| formula | case | theory | remark | shortest bond length Pt-C [Å] | longest bond length Pt-C [Å] | height above the adsorbate-free surface's top heavy atom [Å] |
|---|---|---|---|---|---|---|
| amorphous Al2O3 surface at a coverage of 7.2 F atoms per nm² | Pt atom (bonded to 8 C) of intact adsorbed Pt(MeCp)Me3, coverage = 0.90/nm2 | r²SCAN+rVV10 | one small patch, and a learned potential made the glass; the surface is metastable, as it has a lower form | 2.04 | 2.41 | 2.7 |